[DFT (PBEsol)] Co1 La1 Zn1 in P31m, neutral La vacancy (VLa), supercell of 27 atoms: average outward displacement of the defect's nearest neighbors = -0.004 angstrom, largest displacement magnitude among host-lattice atoms = 0.153 angstrom
[DFT (r2SCAN)] Ag1 Au1 Pd6 in P4/mmm, neutral Ag-on-Au antisite defect (AgAu), supercell of 32 atoms: average outward displacement of the defect's nearest neighbors = -0.002 angstrom, largest displacement magnitude among host-lattice atoms = 0.003 angstrom
[DFT (r2SCAN)] Cu1 Ga1 Zr1 in Imm2, neutral Cu-on-Zr antisite defect (CuZr) (site 2 of 2), supercell of 24 atoms: average outward displacement of the defect's nearest neighbors = -0.015 angstrom, largest displacement magnitude among host-lattice atoms = 0.086 angstrom
[DFT (r2SCAN)] Ba3 O9 Ti2 Zr1 in P-3m1, neutral Ti vacancy (VTi), supercell of 30 atoms: average outward displacement of the defect's nearest neighbors = 0.210 angstrom, largest displacement magnitude among host-lattice atoms = 0.285 angstrom
[DFT (r2SCAN)] Al3 Ga3 In1 N7 in R3m, neutral Ga vacancy (VGa) (site 1 of 3), supercell of 42 atoms: average outward displacement of the defect's nearest neighbors = 0.224 angstrom, largest displacement magnitude among host-lattice atoms = 0.234 angstrom
[DFT (r2SCAN)] Ag2 Cu1 Fr1 Se2 in C2/m, neutral Fr vacancy (VFr), supercell of 24 atoms: average outward displacement of the defect's nearest neighbors = -0.018 angstrom, largest displacement magnitude among host-lattice atoms = 0.065 angstrom
[DFT (r2SCAN)] Y2Ni4ZnAs3 in P-4m2, neutral Ni vacancy (site 3 of 3), 30-atom cell: average outward displacement of the defect's nearest neighbors = -0.116 angstrom, largest displacement magnitude among host-lattice atoms = 0.274 angstrom
[DFT (r2SCAN)] Al4Hf2ZrC6 in R-3m, neutral Zr vacancy, 52-atom cell: average outward displacement of the defect's nearest neighbors = 0.104 angstrom, largest displacement magnitude among host-lattice atoms = 0.104 angstrom
[DFT (PBEsol)] Al1 Co1 Ir1 Ta1 in R3m, neutral Co-on-Ir antisite defect (CoIr), supercell of 32 atoms: average outward displacement of the defect's nearest neighbors = -0.057 angstrom, largest displacement magnitude among host-lattice atoms = 0.064 angstrom
[r2SCAN+D3(BJ)] Mg1 O3 Sn2 in Pmmn, neutral Mg vacancy (VMg), supercell of 24 atoms: average outward displacement of the defect's nearest neighbors = 0.269 angstrom, largest displacement magnitude among host-lattice atoms = 1.171 angstrom
[DFT (r2SCAN)] Ac1 Bi1 Na2 Se4 in P2/m, neutral Na-on-Bi antisite defect (NaBi), supercell of 32 atoms: average outward displacement of the defect's nearest neighbors = 0.128 angstrom, largest displacement magnitude among host-lattice atoms = 0.211 angstrom
[hybrid DFT (HSE06)] Sc6IrO12 in R-3, neutral O vacancy (3-fold site), 38-atom cell: average outward displacement of the defect's nearest neighbors = 0.152 angstrom, largest displacement magnitude among host-lattice atoms = 0.506 angstrom
[DFT (r2SCAN)] As3 Ga1 In3 Sb1 in Pmm2, neutral As-on-Sb antisite defect (AsSb), supercell of 32 atoms: average outward displacement of the defect's nearest neighbors = -0.133 angstrom, largest displacement magnitude among host-lattice atoms = 0.136 angstrom
[DFT (r2SCAN)] FeCo2S4 in I41/amd, neutral Fe-on-Co antisite, 28-atom cell: average outward displacement of the defect's nearest neighbors = -0.005 angstrom, largest displacement magnitude among host-lattice atoms = 0.022 angstrom
[hybrid DFT (HSE06)] Al7 As5 P2 in I-4m2, neutral Al vacancy (VAl) (site 1 of 4), supercell of 70 atoms: average outward displacement of the defect's nearest neighbors = -0.076 angstrom, largest displacement magnitude among host-lattice atoms = 0.089 angstrom
[r2SCAN+D3(BJ)] Ca2CdI6 in C2/m, neutral I vacancy (next to 2 Ca and 1 Cd), 27-atom cell: average outward displacement of the defect's nearest neighbors = -0.015 angstrom, largest displacement magnitude among host-lattice atoms = 0.364 angstrom
[DFT (PBEsol)] Ga7P2As4Sb in Cm, neutral Ga-on-As antisite (site 4 of 4), 42-atom cell: average outward displacement of the defect's nearest neighbors = -0.013 angstrom, largest displacement magnitude among host-lattice atoms = 0.057 angstrom
[DFT (PBEsol)] O5 Ta1 V1 in Pmc21, neutral vanadium-on-Ta antisite defect, supercell of 28 atoms: average outward displacement of the defect's nearest neighbors = -0.073 angstrom, largest displacement magnitude among host-lattice atoms = 0.227 angstrom
[DFT (r2SCAN)] Al1 As4 In7 P4 in Cmm2, neutral P vacancy (VP) (next to 4 In), supercell of 32 atoms: average outward displacement of the defect's nearest neighbors = -0.144 angstrom, largest displacement magnitude among host-lattice atoms = 0.786 angstrom
[DFT (r2SCAN)] Cs2NbOCl5 in I4mm, neutral Cl vacancy (site 2 of 2), 36-atom cell: average outward displacement of the defect's nearest neighbors = 0.006 angstrom, largest displacement magnitude among host-lattice atoms = 1.287 angstrom
[DFT (r2SCAN)] WInO4 in Cmmm, neutral In-on-W antisite, 24-atom cell: average outward displacement of the defect's nearest neighbors = 0.158 angstrom, largest displacement magnitude among host-lattice atoms = 0.248 angstrom
[DFT (r2SCAN)] MgTe in P42/mnm, neutral Te vacancy, 32-atom cell: average outward displacement of the defect's nearest neighbors = -0.354 angstrom, largest displacement magnitude among host-lattice atoms = 0.420 angstrom
[DFT (PBEsol)] Fe2GaAl in Fm-3m, neutral Ga vacancy, 32-atom cell: average outward displacement of the defect's nearest neighbors = -0.221 angstrom, largest displacement magnitude among host-lattice atoms = 0.221 angstrom
[hybrid DFT (HSE06)] H2 O5 S1 Zn1 in C2/c, neutral O vacancy (VO) (next to 1 H and 1 S), supercell of 36 atoms: average outward displacement of the defect's nearest neighbors = 0.065 angstrom, largest displacement magnitude among host-lattice atoms = 0.379 angstrom
[DFT (r2SCAN)] ZrCu2Zn in Fm-3m, neutral Zr vacancy, 32-atom cell: average outward displacement of the defect's nearest neighbors = -0.502 angstrom, largest displacement magnitude among host-lattice atoms = 0.975 angstrom
[DFT (r2SCAN)] Ir1 Ni1 Si1 in P4/nmm, neutral Ir vacancy (VIr), supercell of 24 atoms: average outward displacement of the defect's nearest neighbors = -0.024 angstrom, largest displacement magnitude among host-lattice atoms = 0.104 angstrom
[DFT (r2SCAN)] La1 Ru3 Ta2 in P4/mmm, neutral La vacancy (VLa), supercell of 24 atoms: average outward displacement of the defect's nearest neighbors = 0.005 angstrom, largest displacement magnitude among host-lattice atoms = 0.036 angstrom
[DFT (r2SCAN)] ZrCuGaGe in P4/nmm, neutral Cu-on-Zr antisite, 32-atom cell: average outward displacement of the defect's nearest neighbors = -0.009 angstrom, largest displacement magnitude among host-lattice atoms = 0.089 angstrom
[DFT (r2SCAN)] Ca1 Ir2 Si1 in I41/amd, neutral Ca vacancy (VCa), supercell of 32 atoms: average outward displacement of the defect's nearest neighbors = -0.084 angstrom, largest displacement magnitude among host-lattice atoms = 0.586 angstrom
[hybrid DFT (HSE06)] Al2 Bi2 O7 Sr1 in R32, neutral Bi vacancy (VBi), supercell of 48 atoms: average outward displacement of the defect's nearest neighbors = 0.282 angstrom, largest displacement magnitude among host-lattice atoms = 0.323 angstrom
[DFT (r2SCAN)] Nb5 Ta8 in P-1, neutral Ta vacancy (VTa) (site 3 of 4), supercell of 26 atoms: average outward displacement of the defect's nearest neighbors = -0.024 angstrom, largest displacement magnitude among host-lattice atoms = 0.147 angstrom
[DFT (r2SCAN)] Mg5In2Ga in C2/m, neutral Mg vacancy (next to 4 Ga and 8 Mg), 32-atom cell: average outward displacement of the defect's nearest neighbors = -0.053 angstrom, largest displacement magnitude among host-lattice atoms = 0.170 angstrom